formula; case; method; remark; result
V_O near the GeO2/Ge(001) interface; a-GeO2 side, 0.1 Å from interface 2, site with 2 Ge nearest neighbors; HISS; "one site in one model; one charge is only metastable; the same calculation in HSE06 missed its lab check"; "ε(0/-1) − E_VBM, Ge 2.29 eV; ε(0/-2) − E_VBM, Ge 1.63 eV; ε(-1/-2) − E_VBM, Ge 0.97 eV"
an O vacancy near the interface of Al2O3 on Ge(001); 3.5 Å into the amorphous Al2O3 from interface 1, the upper (001) face of Ge against Al2O3, at a site bonded to 3 Al; HISS; "one site in one model; a metastable level in HSE06; the same calculation in HSE06 missed its lab check"; ε(+1/0) − E_VBM, Ge 0.91 eV